Simulation summary

| Crystal | Space group | Method | C44 [GPa] | C55 [GPa] | C66 [GPa] |
|---|---|---|---|---|---|
| MgSrBaAsP | Cmc21 | r2SCAN+rVV10 | 21.2 | 34.8 | 27.9 |